KTlTeSe4 (No. 8), under biaxial strain of +2.4% in the (001) plane, other dimensions fixed / HSE06 hybrid DFT / calculated minimum direct energy gap: 1.588 eV
NaPt2S3 (No. 166), keeping the NaPt2Se3 lattice / DFT-LDA / calculated minimum direct energy gap: 0.942 eV
ScSBr (C2/m) / DD-r²SCANH / calculated minimum direct energy gap: 4.620 eV
GeHfO3 (R3m) / r2SCAN meta-GGA / calculated minimum direct energy gap: 4.074 eV
Al4S4BrClI2 (No. 1) / evGW0@PBEsol / calculated minimum direct energy gap: 3.823 eV
HfTiN2O (No. 107) / DFT (PBEsol) / calculated minimum direct energy gap: 1.333 eV
AuAlS2 (No. 15), (001) plane strained biaxially by +1.5% / r2SCAN meta-GGA / calculated minimum direct energy gap: 1.591 eV
tetragonal PtS, at a pressure of 3 GPa / TPSS / calculated minimum direct energy gap: 0.676 eV; vs experimental value: PtS (P42/mmc) at ambient pressure: optical gap 0.8 eV (300 K, direct)